Calculated properties

a-InGaZnO$_{4}$ (cooling rate 3 K/ps), Zn atom (bonded to 4 O at 1.98 to 2.00 Å), pristine, quenched model 7
functional: r²SCAN with semicore states
remark: such values missed their lab check; a learned potential made the glass
⁶⁷Zn quadrupolar coupling constant C_Q: -15.0 MHz